Compound; System; Method; Remark; Lasting energy change (of the relaxed slab and whatever left it, at rest, over the untouched slab and the free projectile) [eV]
Si(100)-(2×1) surface with all dimers doubly occupied by F (one per dimer atom); one impact of a neutral 50 eV Ar atom, incident along the surface normal, aim point 0.1 Å from the topmost Si, trajectory 0.59 Å from F (1.5 Å above the top) and 0.10 Å from a top Si, T = 0 K; DFT (r2SCAN); "not checked against measurements; one trajectory, not a mean"; 3.82
α-quartz SiO2(0001) with 9.7 geminal silanols per nm², after 6.3 exchanges per nm² of OH for F; one impact of a neutral 50 eV Ar atom, incident along the normal, aimed at a point 0.1 Å from the highest Si atom, on a line that passes 1.10 Å from F 0.1 Å above the top and 1.50 Å from O 0.4 Å below the top, slab at 0 K; DFT (r2SCAN); "not checked against measurements; one trajectory, not a mean"; 6.94